[DFT-r2SCAN] AgMgBeAlTe4 (I-4), temperature: 300, carriers: holes, doping: 19: longitudinal modulus used as AMSET input = 74 GPa
[strained cells' stresses (r2SCAN+rVV10)] YBi3Te6 (R-3m), temperature: 900, bands: hse06, carriers: holes, doping: 19: longitudinal modulus used as AMSET input = 51 GPa
[strained cells' stresses (r2SCAN)] RuP4 (C2/c), temperature: 600, bands: hse06, carriers: holes, doping: 19: longitudinal modulus used as AMSET input = 308 GPa
[strained cells' stresses (r2SCAN+rVV10)] CdAsP (Pna2_1), temperature: 300, bands: hse06, carriers: holes, doping: 19: longitudinal modulus used as AMSET input = 92 GPa
[strained cells' stresses (r2SCAN)] KTl6In7S14 (R-3), temperature: 600, bands: hse06, carriers: electrons, doping: 19: longitudinal modulus used as AMSET input = 88 GPa
[strained cells' stresses (r2SCAN)] CuPt-ordered In0.5Ga0.5P (R3m): longitudinal modulus used as AMSET input = 133 GPa
[strained cells' stresses (r2SCAN+rVV10)] ordered TlSe0.5S0.5 (P4/mbm), temperature: 300, bands: hse06, carriers: electrons, doping: 19: longitudinal modulus used as AMSET input = 52 GPa
[strained cells' stresses (r2SCAN)] In6S7 (hexaindium heptasulfide) (P2_1/m), temperature: 900, bands: hse06, carriers: holes, doping: 19: longitudinal modulus used as AMSET input = 74 GPa
[strained cells' stresses (r2SCAN)] Ga2O3 (gallium(III) oxide) (Ia-3), temperature: 300, bands: hse06, carriers: electrons, doping: 19: longitudinal modulus used as AMSET input = 340 GPa
[strained cells' stresses (r2SCAN+rVV10)] Ag2ZnGeTe4 (I-4), temperature: 600, bands: hse06, carriers: electrons, doping: 19: longitudinal modulus used as AMSET input = 71 GPa
[strained cells' stresses (r2SCAN+rVV10)] Ge2As2Se (Cmc2_1), temperature: 600, bands: hse06, carriers: electrons, doping: 19: longitudinal modulus used as AMSET input = 73 GPa
[strained cells' stresses (r2SCAN+rVV10)] Na2InAlSn4 (P2_1), temperature: 900, bands: hse06, carriers: electrons, doping: 19: longitudinal modulus used as AMSET input = 71 GPa
[strained cells' stresses (r2SCAN+rVV10)] CuGaTeSe (Cc), temperature: 600, bands: hse06, carriers: holes, doping: 19: longitudinal modulus used as AMSET input = 105 GPa
[strained cells' stresses (r2SCAN+rVV10)] TlBiS2 (thallium bismuth sulfide) (R-3m), temperature: 600, bands: hse06, carriers: electrons, doping: 19: longitudinal modulus used as AMSET input = 82 GPa
[DFT-r2SCAN] La3AlTe6 (Cmc21), temperature: 900, carriers: holes, doping: 19: longitudinal modulus used as AMSET input = 61 GPa
[strained cells' stresses (r2SCAN)] PaCoPb (F-43m), temperature: 900, bands: hse06, carriers: holes, doping: 19: longitudinal modulus used as AMSET input = 184 GPa
[strained cells' stresses (r2SCAN+rVV10)] In2Al2GeTe4 (C2), temperature: 600, bands: hse06, carriers: electrons, doping: 19: longitudinal modulus used as AMSET input = 62 GPa
[strained cells' stresses (r2SCAN)] BiCdTeI3 (P3m1), temperature: 900, bands: hse06, carriers: electrons, doping: 19: longitudinal modulus used as AMSET input = 21 GPa
[strained cells' stresses (r2SCAN+rVV10)] MgSb2I2 (P-3m1), temperature: 600, bands: hse06, carriers: holes, doping: 19: longitudinal modulus used as AMSET input = 35 GPa
[strained cells' stresses (r2SCAN)] cubic scandia, temperature: 900, bands: hse06, carriers: electrons, doping: 19: longitudinal modulus used as AMSET input = 298 GPa
[strained cells' stresses (r2SCAN+rVV10)] Cd4ZnTe5 (R3m): longitudinal modulus used as AMSET input = 63 GPa
[strained cells' stresses (r2SCAN+rVV10)] ordered GeTe0.75S0.25 (R-3m), temperature: 600, bands: hse06, carriers: holes, doping: 19: longitudinal modulus used as AMSET input = 55 GPa
[strained cells' stresses (r2SCAN)] Al2GeS (I-42d): longitudinal modulus used as AMSET input = 120 GPa
[strained cells' stresses (r2SCAN+rVV10)] Cd2ZnAs6 (F222), temperature: 900, bands: hse06, carriers: holes, doping: 19: longitudinal modulus used as AMSET input = 84 GPa